DFT results

K4Na2MnCl8 (I4/mmm) by HSE06 -> magnetic moment 0.33 Bohr magnetons per atom
BaSi (Cmcm), (100) slab, t_film = 9.9 Å by BLYP (remark: doubtful: it includes the strain energy of another functional's geometry) -> surface energy 0.76 J m⁻²
WTaSe3Te (P3m1), substitutional Sb impurity at the W site (Sb_W), 1 in every 4 substituted by rev-vdW-DF2 -> substitution energy E_sub 3.08 eV
TiTeSe, two-dimensional crystal by LDA -> a-axis lattice constant 3.531 Å, nearest-neighbor distance averaged over all atoms 2.573 Å, thickness excluding van der Waals radii 3.264 Å, average distance from Te to its 3 nearest neighbors 2.747 Å
TiPtSe2Te2 (Cm), two-dimensional crystal, 2 layers thick by LDA -> energy of cleavage 0.38 J m⁻²
tetragonal PbTiO3 (P4mm), Ag substituting for Pb, 25% Ag by PBE (remark: doubtful) -> total magnetic moment per cell 0.467 μ_B, maximum spin magnetic moment on a single atom 0.059 μ_B
Hf2Zr6C3N5 (C2) by PBE -> calculated VBM–CBM gap 0.00 eV
ordered InSe0.5S0.5 (P-3m1), two-dimensional crystal, 3 layers thick by PBE+D3(BJ) -> average electron effective mass 0.17 m_e
ThGa (Pnma), neutral Th vacancy (V_Th) (site 2 of 2), supercell of 32 atoms, under gallium-rich conditions by PBEsol -> formation enthalpy 2.35 eV
Ti2ZrCN2 (I4/mmm), substitutional Fe impurity at the Ti site (Fe_Ti), 1 in every 10 substituted by r²SCAN -> density of electronic states g(E) within roughly 0.4 eV on either side of the Fermi level 0.340 states/eV per atom, spin polarisation near the Fermi level -6.94 %, total magnetic moment per cell 3.609 μ_B, maximum spin magnetic moment on a single atom 3.332 μ_B
InGaSe2 (Cm) by LDA (remark: doubtful: it includes the strain energy of another functional's geometry) -> heat of formation -0.45 eV per atom
ScNbO4 (Cmc21) by r²SCAN (remark: doubtful: it includes the strain energy of another functional's geometry) -> heat of formation -3.15 eV per atom
zinc-blende GaSb (F-43m), (110) slab, t_film = 4.3 Å by WC (remark: doubtful: it includes the strain energy of another functional's geometry) -> surface energy 0.47 J m⁻²
Mg4AsBr3Cl2 (P31m), Se substituting for Br, 1 in 9 by PBEsol+D3(BJ) -> total magnetic moment per cell 1 μ_B, maximum spin magnetic moment on a single atom 0.210 μ_B
VAlBi (P3112), (0001) slab, t_film = 12.1 Å by PBE (remark: doubtful) -> surface energy 0.62 J m⁻²
ordered Cd0.2Hg0.2Zn0.6S (R3m), (11-20) slab, t_film = 3.9 Å by PBE (remark: doubtful: it includes the strain energy of another functional's geometry) -> surface energy 0.29 J m⁻²